Computed values

0.5 ML O(3-fold hollow)/Mo(110)-(2×1), surface Mo atom (bonded to 2 O and 10 Mo, and to F of the adsorbate; 1.1 Å below the adsorbate-free surface's top heavy atom) beside reacted SiF4 (split into F3Si (on O) and F (on Mo)), 0.89 nm⁻² coverage
functional: r2SCAN+rVV10
remark: other products may be lower
d_min(Mo–O): 2.03 Å
longest Mo–O bond length: 2.06 Å
length of the shortest molybdenum–molybdenum bond: 2.63 Å
maximum Mo–Mo bond length: 3.19 Å
d(Mo–F_ads): 2.40 Å